crystal	theory	frequency ω of the strongest infrared-active mode [1/cm]	band strength A of the most intense IR absorption [km/mol]	summed IR intensity ΣI_IR [km/mol]	highest longitudinal-optic (LO) polar mode frequency [1/cm]
double perovskite Cs2NaSmCl6	r2SCAN+rVV10 and r2SCAN	262	856	1361	298